Relaxed structures from a DFT study of these cases:
- a 2-atom Al cluster on β-Si3N4(10-10) with 4.5 NH2 and 4.5 NH per nm²
- a single Al adatom on β-Si3N4(10-10) with 4.5 NH2 and 4.5 NH per nm²
- a 3-atom Al cluster on β-Si3N4(10-10) with 4.5 NH2 and 4.5 NH per nm²
- a 4-atom Al cluster on β-Si3N4(10-10) with 4.5 NH2 and 4.5 NH per nm²
- a 5-atom Al cluster on β-Si3N4(10-10) with 4.5 NH2 and 4.5 NH per nm²
- a 6-atom Al cluster on β-Si3N4(10-10) with 4.5 NH2 and 4.5 NH per nm²

They can include metastable forms and reference structures, such as a clean host or a free molecule. Learned potentials proposed many of the starting structures, and made any amorphous part.

A slab (Al6H30N54Si36), relaxed in PBEsol with the first 48 atoms held:
126
Lattice="11.5584 0 0 -1.5723 11.451 0 0 0 27.6" pbc="T T F"
H 10.956 0.417 2
H 8.768 2.326 2
H 6.58 4.234 2
H 4.391 6.142 2
H 2.203 8.051 2
H 0.014 9.96 2
H 4.838 0.961 3.159
H 2.649 2.87 3.159
H 0.461 4.778 3.159
H 9.831 6.686 3.159
H 7.642 8.595 3.159
H 5.454 10.504 3.159
Si 10.872 0.317 3.477
Si 8.683 2.225 3.477
Si 6.495 4.134 3.477
Si 4.306 6.042 3.477
Si 2.118 7.951 3.477
Si -0.071 9.859 3.477
N 5.232 0.477 3.956
N 9.247 0.663 3.975
N 3.044 2.386 3.956
N 7.058 2.571 3.975
N 0.855 4.294 3.956
N 4.87 4.48 3.975
N 10.225 6.203 3.956
N 2.681 6.388 3.975
N 8.037 8.111 3.956
N 0.493 8.297 3.975
N 5.848 10.02 3.956
N 9.863 10.205 3.975
N 0.355 1.511 4.179
N 9.725 3.42 4.179
N 7.536 5.328 4.179
N 5.348 7.237 4.179
N 3.159 9.145 4.179
N 0.971 11.054 4.179
Si 1.998 1.186 4.629
Si -0.19 3.095 4.629
Si 9.18 5.004 4.629
Si 6.991 6.912 4.629
Si 4.803 8.82 4.629
Si 2.614 10.729 4.629
Si 6.138 1.516 4.997
Si 3.95 3.425 4.997
Si 1.761 5.333 4.997
Si -0.427 7.242 4.997
Si 8.943 9.15 4.997
Si 6.754 11.059 4.997
N 7.251 0.597 5.955
N 5.072 2.517 5.963
N 2.89 4.418 5.964
N 0.696 6.332 5.951
N 10.07 8.248 5.957
N 7.88 10.149 5.954
N 9.286 5.084 6.349
N 2.118 1.287 6.367
N -0.081 3.188 6.352
N 7.094 6.999 6.356
N 4.898 8.909 6.362
N 2.724 10.815 6.37
Si 3.258 0.389 7.325
Si 1.059 2.3 7.319
Si 10.422 4.184 7.31
Si 8.248 6.102 7.297
Si 6.056 8.027 7.311
Si 3.861 9.918 7.335
Si 7.386 0.735 7.687
Si 5.213 2.664 7.698
Si 3.017 4.561 7.702
Si 0.821 6.448 7.68
Si 10.181 8.377 7.691
Si 8.002 10.287 7.689
N 9.026 0.415 8.159
N 6.852 2.321 8.169
N 4.673 4.252 8.218
N 2.466 6.146 8.159
N 0.271 8.038 8.175
N 9.652 9.968 8.201
N 4.168 1.456 8.301
N 1.975 3.354 8.312
N -0.22 5.246 8.275
N 9.149 7.163 8.275
N 6.956 9.089 8.29
N 4.767 10.985 8.322
N 0.146 1.278 8.39
N 9.535 3.171 8.412
N 7.364 5.077 8.393
N 5.154 7.01 8.406
N 0.794 10.81 8.437
N 2.969 8.896 8.46
Si 5.748 5.457 8.848
Si 10.066 1.593 8.885
Si 7.901 3.501 8.878
Si 3.517 7.299 8.899
Si 1.327 9.221 8.854
Si -0.851 11.174 8.872
H 4.2 1.249 9.298
H 1.688 3.421 9.292
H -0.317 5.183 9.3
H 9.205 6.947 9.282
H 7.074 8.814 9.288
H 4.999 10.624 9.251
N 9.93 1.336 10.582
N 7.649 3.405 10.6
N 5.88 5.509 10.646
N 3.417 6.995 10.594
N 1.054 8.988 10.639
N -0.89 11.058 10.628
H 11.34 0.041 10.926
H 6.321 4.593 10.932
H 1.392 0.227 11.041
H 9.248 0.682 10.981
H 7.61 2.451 10.961
H 4.931 5.663 11.035
H 2.545 6.615 10.989
H 0.441 9.774 10.958
H 8.369 3.916 11.139
Al -0.179 7.413 11.096
H 10.235 2.06 11.243
H 1.937 8.981 11.165
Al 7.033 7.039 11.286
H 3.947 7.582 11.251
Al 9.084 8.828 11.312
Al -0.136 4.91 11.895
Al 6.686 9.396 12.038
Al 9.426 6.467 12.485

A slab (Al6H30N54Si36), relaxed in rev-vdW-DF2 with the first 48 atoms held:
126
Lattice="11.5584 0 0 -1.5723 11.451 0 0 0 27.6" pbc="T T F"
H 10.956 0.417 2
H 8.768 2.326 2
H 6.58 4.234 2
H 4.391 6.142 2
H 2.203 8.051 2
H 0.014 9.96 2
H 4.838 0.961 3.159
H 2.649 2.87 3.159
H 0.461 4.778 3.159
H 9.831 6.686 3.159
H 7.642 8.595 3.159
H 5.454 10.504 3.159
Si 10.872 0.317 3.477
Si 8.683 2.225 3.477
Si 6.495 4.134 3.477
Si 4.306 6.042 3.477
Si 2.118 7.951 3.477
Si -0.071 9.859 3.477
N 5.232 0.477 3.956
N 9.247 0.663 3.975
N 3.044 2.386 3.956
N 7.058 2.571 3.975
N 0.855 4.294 3.956
N 4.87 4.48 3.975
N 10.225 6.203 3.956
N 2.681 6.388 3.975
N 8.037 8.111 3.956
N 0.493 8.297 3.975
N 5.848 10.02 3.956
N 9.863 10.205 3.975
N 0.355 1.511 4.179
N 9.725 3.42 4.179
N 7.536 5.328 4.179
N 5.348 7.237 4.179
N 3.159 9.145 4.179
N 0.971 11.054 4.179
Si 1.998 1.186 4.629
Si -0.19 3.095 4.629
Si 9.18 5.004 4.629
Si 6.991 6.912 4.629
Si 4.803 8.82 4.629
Si 2.614 10.729 4.629
Si 6.138 1.516 4.997
Si 3.95 3.425 4.997
Si 1.761 5.333 4.997
Si -0.427 7.242 4.997
Si 8.943 9.15 4.997
Si 6.754 11.059 4.997
N 7.251 0.596 5.961
N 5.069 2.515 5.97
N 2.889 4.416 5.97
N 0.696 6.33 5.954
N 10.068 8.241 5.954
N 7.879 10.152 5.951
N 2.102 1.272 6.377
N -0.082 3.18 6.362
N 9.291 5.09 6.352
N 7.102 7.003 6.356
N 4.907 8.921 6.358
N 2.711 10.821 6.38
Si 3.249 0.392 7.347
Si 1.056 2.295 7.337
Si 10.429 4.199 7.318
Si 8.252 6.107 7.307
Si 6.063 8.034 7.308
Si 3.871 9.929 7.333
Si 7.396 0.747 7.696
Si 5.218 2.673 7.708
Si 3.025 4.568 7.711
Si 0.83 6.465 7.686
Si 10.193 8.378 7.684
Si 8.005 10.299 7.683
N 9.044 0.433 8.177
N 6.859 2.333 8.171
N 4.679 4.26 8.243
N 2.476 6.155 8.165
N 0.292 8.066 8.167
N 9.66 9.974 8.153
N 4.167 1.464 8.315
N 1.979 3.357 8.321
N -0.207 5.26 8.285
N 9.165 7.166 8.282
N 6.965 9.098 8.281
N 4.779 10.994 8.321
N 9.54 3.193 8.426
N 7.37 5.087 8.41
N 5.162 7.016 8.4
N 2.982 8.904 8.445
N 0.164 1.282 8.452
N 0.791 10.834 8.515
Si 10.073 1.623 8.908
Si 7.904 3.511 8.894
Si 5.758 5.474 8.879
Si 3.532 7.313 8.89
Si 1.346 9.237 8.869
Si -0.874 11.151 8.892
H 4.07 1.372 9.324
H 1.715 3.406 9.307
H -0.324 5.216 9.307
H 9.19 6.991 9.296
H 7.042 8.865 9.292
H 4.91 10.71 9.295
N 9.991 1.421 10.63
N 7.651 3.372 10.612
N 3.404 7.058 10.595
N 5.921 5.571 10.673
N 1.224 8.97 10.666
N -1.183 10.925 10.656
H 11.246 0.251 10.868
H 2.123 8.531 10.941
H 9.223 0.887 11.049
H 7.444 2.435 10.959
H 6.395 4.688 10.975
H 2.651 6.499 11.011
H 4.999 5.656 11.119
H 10.257 2.227 11.212
H 8.382 3.794 11.2
Al -0.202 7.521 11.2
Al 9.237 9.198 11.248
H 1.152 9.843 11.198
Al 7.057 7.215 11.345
H 4.009 7.541 11.268
H -0.378 11.127 11.258
Al 6.734 9.634 11.918
Al -0.348 5.035 11.991
Al 9.342 6.848 12.621

A slab (Al6H30N54Si36), relaxed in PBEsol with the first 48 atoms held:
126
Lattice="11.5584 0 0 -1.5723 11.451 0 0 0 27.6" pbc="T T F"
H 10.956 0.417 2
H 8.768 2.326 2
H 6.58 4.234 2
H 4.391 6.142 2
H 2.203 8.051 2
H 0.014 9.96 2
H 4.838 0.961 3.159
H 2.649 2.87 3.159
H 0.461 4.778 3.159
H 9.831 6.686 3.159
H 7.642 8.595 3.159
H 5.454 10.504 3.159
Si 10.872 0.317 3.477
Si 8.683 2.225 3.477
Si 6.495 4.134 3.477
Si 4.306 6.042 3.477
Si 2.118 7.951 3.477
Si -0.071 9.859 3.477
N 5.232 0.477 3.956
N 9.247 0.663 3.975
N 3.044 2.386 3.956
N 7.058 2.571 3.975
N 0.855 4.294 3.956
N 4.87 4.48 3.975
N 10.225 6.203 3.956
N 2.681 6.388 3.975
N 8.037 8.111 3.956
N 0.493 8.297 3.975
N 5.848 10.02 3.956
N 9.863 10.205 3.975
N 0.355 1.511 4.179
N 9.725 3.42 4.179
N 7.536 5.328 4.179
N 5.348 7.237 4.179
N 3.159 9.145 4.179
N 0.971 11.054 4.179
Si 1.998 1.186 4.629
Si -0.19 3.095 4.629
Si 9.18 5.004 4.629
Si 6.991 6.912 4.629
Si 4.803 8.82 4.629
Si 2.614 10.729 4.629
Si 6.138 1.516 4.997
Si 3.95 3.425 4.997
Si 1.761 5.333 4.997
Si -0.427 7.242 4.997
Si 8.943 9.15 4.997
Si 6.754 11.059 4.997
N 0.684 6.323 5.943
N 10.051 8.232 5.942
N 7.871 10.139 5.948
N 7.257 0.601 5.961
N 5.066 2.51 5.952
N 2.877 4.417 5.954
N 2.121 1.265 6.364
N -0.055 3.185 6.365
N 9.314 5.102 6.363
N 7.123 7.016 6.361
N 4.924 8.924 6.372
N 2.736 10.823 6.369
Si 3.248 0.361 7.34
Si 1.081 2.277 7.321
Si 10.459 4.21 7.312
Si 8.252 6.107 7.317
Si 6.046 7.986 7.321
Si 3.83 9.894 7.331
Si 7.393 0.76 7.693
Si 5.188 2.652 7.685
Si 3.016 4.569 7.688
Si 0.832 6.48 7.67
Si 10.199 8.375 7.664
Si 8.028 10.286 7.666
N 9.055 0.422 8.124
N 6.85 2.343 8.125
N 2.463 6.15 8.139
N 0.271 8.058 8.108
N 9.651 9.953 8.148
N 4.652 4.233 8.173
N 4.202 1.404 8.307
N 1.973 3.351 8.328
N -0.21 5.27 8.331
N 9.146 7.183 8.309
N 6.923 9.119 8.305
N 0.187 1.248 8.415
N 9.559 3.17 8.392
N 7.358 5.078 8.395
N 5.165 6.975 8.407
N 2.957 8.874 8.415
N 0.785 10.786 8.43
N 4.849 10.909 8.401
H 5.642 10.193 8.562
Si 10.107 1.597 8.821
Si 7.917 3.507 8.817
Si 5.718 5.401 8.899
Si 3.526 7.295 8.919
Si 1.322 9.19 8.91
Si -0.848 11.111 8.887
H 0.22 4.778 9.119
H 2.274 2.947 9.218
H 9.424 6.787 9.206
H 4.275 1.176 9.327
H 6.992 8.905 9.31
Al 4.607 11.128 10.442
N 9.938 1.475 10.604
N 7.86 3.282 10.578
N 5.723 5.108 10.603
N 3.48 6.924 10.592
N 1.152 8.767 10.555
N -1.13 10.972 10.597
H 10.535 0.647 10.875
H 6.921 3.65 10.886
H 0.248 8.449 10.897
H 10.079 10.069 10.918
H 10.412 2.278 11.042
H 8.543 3.893 11.046
H 4.772 5.174 10.99
H 2.539 7.088 10.971
H 6.284 5.784 11.133
H 4.116 7.509 11.163
H -0.347 11.258 11.203
Al 8.023 1.349 11.266
H 1.678 9.292 11.277
Al 4.205 0.249 11.975
Al 6.204 10.318 12.299
Al 3.869 9.612 12.844
Al 6.236 1.323 13.05

A slab (Al6H30N54Si36), relaxed in rev-vdW-DF2 with the first 48 atoms held:
126
Lattice="11.5584 0 0 -1.5723 11.451 0 0 0 27.6" pbc="T T F"
H 10.956 0.417 2
H 8.768 2.326 2
H 6.58 4.234 2
H 4.391 6.142 2
H 2.203 8.051 2
H 0.014 9.96 2
H 4.838 0.961 3.159
H 2.649 2.87 3.159
H 0.461 4.778 3.159
H 9.831 6.686 3.159
H 7.642 8.595 3.159
H 5.454 10.504 3.159
Si 10.872 0.317 3.477
Si 8.683 2.225 3.477
Si 6.495 4.134 3.477
Si 4.306 6.042 3.477
Si 2.118 7.951 3.477
Si -0.071 9.859 3.477
N 5.232 0.477 3.956
N 9.247 0.663 3.975
N 3.044 2.386 3.956
N 7.058 2.571 3.975
N 0.855 4.294 3.956
N 4.87 4.48 3.975
N 10.225 6.203 3.956
N 2.681 6.388 3.975
N 8.037 8.111 3.956
N 0.493 8.297 3.975
N 5.848 10.02 3.956
N 9.863 10.205 3.975
N 0.355 1.511 4.179
N 9.725 3.42 4.179
N 7.536 5.328 4.179
N 5.348 7.237 4.179
N 3.159 9.145 4.179
N 0.971 11.054 4.179
Si 1.998 1.186 4.629
Si -0.19 3.095 4.629
Si 9.18 5.004 4.629
Si 6.991 6.912 4.629
Si 4.803 8.82 4.629
Si 2.614 10.729 4.629
Si 6.138 1.516 4.997
Si 3.95 3.425 4.997
Si 1.761 5.333 4.997
Si -0.427 7.242 4.997
Si 8.943 9.15 4.997
Si 6.754 11.059 4.997
N 0.681 6.318 5.947
N 10.048 8.227 5.947
N 7.257 0.601 5.963
N 5.067 2.511 5.955
N 2.876 4.414 5.958
N 7.871 10.14 5.953
N 2.116 1.265 6.367
N -0.061 3.182 6.368
N 9.308 5.1 6.367
N 7.113 7.008 6.364
N 4.921 8.924 6.378
N 2.735 10.824 6.373
Si 3.247 0.365 7.346
Si 1.079 2.28 7.33
Si 10.457 4.209 7.32
Si 8.248 6.107 7.326
Si 6.045 7.988 7.331
Si 3.829 9.898 7.34
Si 7.4 0.768 7.696
Si 5.196 2.661 7.69
Si 3.02 4.575 7.695
Si 0.839 6.486 7.675
Si 10.204 8.381 7.671
Si 8.031 10.29 7.675
N 9.059 0.43 8.137
N 6.859 2.353 8.135
N 2.473 6.16 8.141
N 0.281 8.068 8.106
N 4.661 4.243 8.178
N 9.659 9.962 8.156
N 4.209 1.409 8.306
N 1.983 3.352 8.327
N -0.208 5.278 8.324
N 9.142 7.193 8.308
N 6.934 9.115 8.311
N 0.192 1.257 8.44
N 9.564 3.179 8.418
N 7.363 5.09 8.426
N 5.17 6.987 8.437
N 2.962 8.885 8.44
N 4.84 10.928 8.416
N 0.792 10.798 8.451
H 5.607 10.222 8.625
Si 10.11 1.603 8.846
Si 7.922 3.515 8.844
Si 5.719 5.409 8.923
Si 3.527 7.302 8.939
Si 1.323 9.197 8.925
Si -0.844 11.118 8.909
H 0.09 4.88 9.214
H 4.229 1.23 9.33
H 2.202 3.008 9.264
H 9.289 6.896 9.271
H 7.016 8.889 9.31
Al 4.589 11.168 10.493
N 9.94 1.482 10.635
N 7.87 3.281 10.609
N 5.71 5.103 10.628
N 3.459 6.922 10.612
N 1.123 8.768 10.569
N -1.126 10.96 10.619
H 10.526 0.656 10.914
H 6.938 3.638 10.927
H 0.221 8.423 10.887
H 10.084 10.057 10.941
H 4.763 5.118 11.021
H 2.52 7.058 10.995
H 10.415 2.286 11.072
H 8.555 3.895 11.073
H 6.257 5.772 11.18
H 4.095 7.476 11.205
H -0.361 11.258 11.236
Al 8.028 1.343 11.347
H 1.615 9.29 11.308
Al 4.205 0.308 12.054
Al 6.196 10.281 12.327
Al 3.829 9.642 12.97
Al 6.227 1.457 13.153
